Computed values

4H-SiC (space group P6₃mc, No. 186), defect pair of vanadium incorporated on the silicon sublattice and magnesium incorporated on the silicon sublattice, 4H polytype, charge -2, spin 1/2, on the quasi-cubic site of Si and the quasi-cubic site of Si, about C1 symmetry, nucleus: Si with 4 C at 1.85 to 1.89 Å, 3.1 Å from the atom with the most spin / HSE06 (remark: the isotropic part lacks core polarization) / ²⁹Si HFC Axx (principal value of smallest magnitude) -23.0 MHz / intermediate-magnitude principal value of the ²⁹Si hyperfine tensor -23.4 MHz / ²⁹Si principal hyperfine coupling constant of largest magnitude -27.7 MHz